Calculated properties

FrNa$_2$AsS$_4$(100) [I$\bar{4}$2m, No. 121], 14.4 Å slab / SCAN+rVV10 (remark: doubtful: it includes the strain energy of another functional's geometry) / surface energy 0.3 J/m2
Ba$_3$Zn$_2$Sn$_2$ [C2/m, No. 12], Cs$_{\mathrm{Ba}}$ defect (8-fold site), 1-in-12 replacement / r2SCAN / substitution energy 1.4 eV
Nb$_2$VCN$_2$ [Pm, No. 6], B$_{\mathrm{C}}$ defect (site 1 of 2), 1-in-4 replacement / r2SCAN / density of states within about 0.4 eV of the Fermi level 0.563 states/eV per atom
Ti$_2$Pt$_2$CoCu$_3$ [Pm, No. 6] / PET-OMat-S (machine-learned potential) / formation energy -0.4 eV/atom
In$_3$GaAl$_4$N$_6$P$_2$ [Cm, No. 8] / r2SCAN / mean distance from Ga to its 4 nearest neighbours 2.124 Å / mean distance from In to its 4 nearest neighbours 2.245 Å
Sr2TiRuO6 [Fm-3m], neutral Ru vacancy, 40-atom cell / HSE06 / density of states within about 0.4 eV of the Fermi level 0.077 states/eV per atom / spin polarisation near the Fermi level 98.98 % / net spin moment of the cell 8 μB / largest spin moment on one atom 1.785 μB
Y$_2$CuZnAs$_2$O$_2$ [P$\bar{4}$m2, No. 115], Ag$_{\mathrm{Zn}}$ defect, 1-in-4 replacement / PBEsol / density of states within about 0.4 eV of the Fermi level 0.246 states/eV per atom
MgSc$_2$Si$_2$ [P4/mbm, No. 127] / SCAN+rVV10 / reflectance at 589 nm 53.68 % / refractive index at 589 nm 3.485 / extinction coefficient at 589 nm 3.159 / refractive index at 193 nm 1.461 / extinction coefficient at 193 nm 2.290
Sc4ZrRu5 [P4/mmm], (101) surface, 12.5 Å film / PBEsol / surface energy 2.5 J/m2
Mn3PtS8 [R-3m], sheet, 1 layer / r²SCAN+rVV10 / formation energy -0.7 eV/atom
TaNb$_2$Co$_9$(0001) [R$\bar{3}$m, No. 166], 18.5 Å slab / HSE06 (remark: doubtful: it includes the strain energy of another functional's geometry) / surface energy -0.7 J/m2
Li$_2$YBiTe$_4$ [P2/m, No. 10], neutral Te$_{\mathrm{i}}$ defect, 32-atom supercell, referenced to the pure elements / PBEsol / formation energy 1.8 eV